Simulation summary

rhombohedral ordered Sc0.4In0.4Al0.2N (space group R3m, no. 160) by DFT-PBEsol => calculated maximum gap around the Fermi energy 0.919 eV, calculated HOMO-LUMO energy gap ΔEHL 0.919 eV